First-principles data

crystal & case & method & remark & oxygen K-edge photoabsorption cross section at peak 1 of 2 [Mb] & O K-edge XAS intensity at the top of peak 2 of 2 (as a cross section) [Mb] \\
\hline
amorphous indium gallium oxide with an atomic In:Ga ratio of 1:1 & O atom (neighbours In at 2.07 Å (which has 5 O), In at 2.07 Å (6 O), In at 2.08 Å (6 O)), defect-free, quenched sample 2, 1 eV broadening, energy scale calibrated to ZnO's measured peak & r2SCAN with half a core hole & not checked against measurements; a learned potential made the glass & 1.03 & 1.19 \\